Calculated properties

Q: What does PBEsol ΔSCF on r2SCAN geometries give for a Zr atom (bonded to 6 O at 2.04 to 2.26 Å and 1 F at 2.21 Å; bonded to the added F; 3.4 Å into the monoclinic ZrO2(010) from the electrode's outer plane) at interstitial F (2.1 Å into the monoclinic ZrO2(010) from the electrode's outer plane) in a stack of TiN(001)/m-ZrO$_{2}$(010)/TiN(001) stack with 5.5 extra O atoms per nm² (remark: atoms' shifts narrowly missed their lab check; one small model of the interface; includes a wider rearrangement of the stack; a final state screened by an electron from the metal, up to 1 eV under the poorly screened one; the shift's zero is unsure by a few tenths of an eV)?
A: The Zr 3d XPS chemical shift relative to the average binding energy 3–5.5 Å from the metal electrode in defect-free monoclinic ZrO$_{2}$(010) is -0.19 eV, the initial-state part of the Zr 3d XPS chemical shift, measured from the mean line position 3–5.5 Å away from the metal in (010)-oriented monoclinic ZrO$_{2}$ with the defect absent is -0.13 eV and the total minus initial-state Zr 3d binding-energy shift, both referenced to the average 3–5.5 Å from the metal in monoclinic ZrO$_{2}$(010) without the defect is -0.06 eV.

Q: What does HSE06 ΔSCF give for a Zr atom (bonded to 7 O at 1.96 to 2.46 Å; 2.7 Å from the defect's centre; 0.9 Å into the amorphous ZrO2 from the interface) at an O vacancy (charge +2; 2.8 Å into the amorphous ZrO2 from the interface) in a stack of amorphous ZrO$_{2}$ on an amorphous SiO$_{2}$ substrate (remark: atoms' shifts narrowly missed their lab check; one small model of the interface; includes a wider rearrangement of the stack; atoms move off their sites)?
A: The Zr 3d binding energy shift with respect to the same atom without the defect is 0.85 eV.

Q: What does PBEsol ΔSCF on r2SCAN geometries give for Nb on Zr's site next to interstitial O in monoclinic ZrO2 (P21/c) (charge -1, atom: Zr with 8 O at 2.07 to 2.39 Å, 2.2 Å from the defect) (remark: such values missed their lab check, which had only other elements)?
A: The Zr 3d core-electron binding energy shift (ΔCEBE) relative to the pristine lattice is -0.01 eV.

Q: What does HSE06 ΔSCF on r2SCAN geometries give for a defect pair of a La atom occupying a Zr lattice site and a vacant O site in ordered Hf$_{0.5}$Zr$_{0.5}$O$_{2}$ (Pc) (polar orthorhombic phase, Hf and Zr in alternate (001) planes, charge -3, on the O site with 2 Zr at 2.04 to 2.16 Å and 1 Hf at 2.13 Å, atom: Zr with 6 O at 2.11 to 2.35 Å, 2.1 Å from the defect) (remark: such values missed their lab check, which had only other elements)?
A: The Zr 3d core-electron binding energy shift (ΔCEBE) relative to the pristine lattice is -2.98 eV.

Q: What does r2SCAN ΔSCF give for a defect pair of a Ca atom occupying an Al lattice site and a Zr atom occupying an Al lattice site in AlN (charge 0, atom: Zr with 5 N at 2.00 to 2.82 Å, part of the defect) (remark: such values missed their lab check, which had only other elements)?
A: The Zr 3d core-level binding energy shift relative to substitutional Zr on the Al site in charge state +1 is -0.74 eV, the initial-state contribution to the Zr 3d core-level shift relative to substitutional Zr on the Al site in charge state +1 is -0.72 eV and the core-hole screening contribution to the Zr 3d binding-energy shift with respect to substitutional Zr_Al with charge +1 is -0.02 eV.

Q: What does HSE06 ΔSCF on r2SCAN geometries give for a defect pair of a C atom occupying an O lattice site and a Zr atom occupying a Ga lattice site in beta-Ga$_{2}$O$_{3}$ (charge -1, on the Ga site with 6 O at 1.94 to 2.08 Å and the O site with 4 Ga at 1.87 to 2.08 Å, atom: Zr with 5 O at 2.02 to 2.30 Å and 1 C at 2.10 Å, part of the defect) (remark: such values missed their lab check, which had only other elements)?
A: The Zr 3d core-level binding energy shift relative to substitutional Zr on the Ga site in charge state +1 is -2.22 eV.

Q: What does r2SCAN ΔSCF give for a defect pair of a S atom occupying an O lattice site and a Zr atom occupying a Si lattice site in alpha-quartz SiO$_{2}$ (charge +2, atom: Zr with 6 O at 1.89 to 2.49 Å and 1 S at 3.02 Å, part of the defect) (remark: such values missed their lab check, which had only other elements)?
A: The Zr 3d core-level binding energy shift relative to substitutional Zr on the Si site in charge state 0 is 2.86 eV, the initial-state contribution to the Zr 3d core-level shift relative to substitutional Zr on the Si site in charge state 0 is 3.26 eV and the core-hole screening contribution to the Zr 3d binding-energy shift with respect to substitutional Zr_Si with charge 0 is -0.40 eV.

Q: What does PBEsol ΔSCF on HSE06 geometries give for a Zr atom (bonded to 6 O at 2.02 to 2.33 Å; 2.3 Å from the defect's centre; 1.5 Å into the orthorhombic Hf0.5Zr0.5O2 from the interface) at an O vacancy (charge 0; 0.4 Å into the orthorhombic Hf0.5Zr0.5O2 from the interface) in a stack of orthorhombic Hf$_{0.5}$Zr$_{0.5}$O$_{2}$(100) film on an amorphous SiO$_{2}$ substrate (remark: atoms' shifts narrowly missed their lab check; one small model of the interface; the alloy is an ordered stand-in)?
A: The Zr 3d binding energy shift with respect to the same atom without the defect is -0.18 eV, the ΔE$_{B}$^initial(Zr 3d) vs. the same atom without the defect is 0.03 eV and the ΔE$_{B}$^final(Zr 3d), screening term only, vs. the same atom without the defect is -0.21 eV.

Q: What does PBEsol ΔSCF on r2SCAN geometries give for a defect pair of a Zr atom occupying a La lattice site and an interstitial H atom in hexagonal La$_{2}$O$_{3}$ (charge 0, on the O site with 4 La at 2.37 to 2.45 Å, atom: Zr with 6 O at 2.10 to 2.20 Å, part of the defect) (remark: such values missed their lab check, which had only other elements)?
A: The Zr 3d core-level binding energy shift relative to substitutional Zr on the La site in charge state +1 is -0.18 eV.

Q: What does PBEsol ΔSCF on r2SCAN geometries give for a defect pair of a Zr atom occupying an Y lattice site and an interstitial H atom in cubic Y$_{2}$O$_{3}$ (Ia-3) (charge 0, on the Y site with 6 O at 2.28 Å, atom: Zr with 6 O at 2.07 to 2.15 Å, part of the defect) (remark: such values missed their lab check, which had only other elements)?
A: The Zr 3d core-level binding energy shift relative to substitutional Zr on the Y site in charge state +1 is -0.26 eV.

Q: What does HSE06 ΔSCF on r2SCAN geometries give for a defect pair of an In atom occupying a Hf lattice site and a Zr atom occupying a Hf lattice site in m-HfO$_{2}$ (charge -1, atom: Zr with 7 O at 2.01 to 2.28 Å, part of the defect) (remark: such values missed their lab check, which had only other elements)?
A: The Zr 3d core-level binding energy shift relative to substitutional Zr on the Hf site in charge state 0 is -0.29 eV.